Simulation summary

We ran transition-state theory on optB88-vdW//r²SCAN+rVV10 (no better than guessing on published processes) on the initial uptake of tetrakis(dimethylamido)hafnium after the inhibitor aniline (100 Pa; a layer with a one-molecule gap in each cell wherever it stays) on bare W(110) vs. AlN(0001) with θ(NH2) = 0.75 and θ(NH3) = 0.25 per top Al atom (at 10 Pa precursor) (remark: r2SCAN+rVV10 missed its lab check on sticking probabilities; first steps on ideal surfaces, not a film's selectivity; this approach missed its lab check on selectivity; uptake on W(110) may be too high) and found that its log10 of the uptake rate on W(110) over that on AlN (150 °C) is 7.1, its log10 of the uptake rate on W(110) over that on AlN (250 °C) is 7.3 and its log10 of the uptake rate on W(110) over that on AlN (350 °C) is 7.4.